Fe5Ga3Ge2 [Cmcm], (023) surface plane; DFT-r2SCAN; surface energy 1.45 J/m²
ordered Mg0.2Hg0.8Te [I-4m2]; derived from HSE06, and from the study of doping limits (r2SCAN+rVV10, against HSE06's band edges); energy difference between the n-type and p-type doping limits 1.04 eV
Ti2VMo2 [I4/mmm], (001) surface plane, slab: large; RPBE; RPBE adsorption energy of CO -2.866 eV
LaMg5Ir2 [Immm], neutral Mg monovacancy; DFT-r2SCAN; change in net spin moment caused by a single vacancy 0.00 μ_B
Ba2Zr3MoF20 [P1]; DFT-r2SCAN; ΔHf -3.85 eV per atom
spinel CdAl2O4 [Fd-3m]; evGW0 from r2SCAN; smallest direct gap from eigenvalue self-consistent GW0 5.72 eV
Sc4V2O9 [P-3c1]; DFT-r2SCAN (remark: the magnetic order is undecided); site magnetic moment (max.) 1.48 μ_B; magnetization 0.28 T
GdCu2 [P6/mmm]; DFT-r2SCAN; ΔHf -0.19 eV per atom
Bi2CuO4 [P4/ncc]; DFT-PBEsol; bulk elastic modulus 65 GPa
Bi2GeSe4 [R-3m]; r2SCAN+rVV10; mass per unit volume 7.08 g/cm3; energy above the lowest-energy combination of other phases 27 meV atom⁻¹; cohesive energy 3.21 eV per atom
TlYTe4 [P4/nbm]; r2SCAN+rVV10; magnetization M 0.00 μB/atom
Nb36CrSi23 [Pmm2], (201) surface, no spin; DFT-PBEsol; surface energy 2.53 J/m²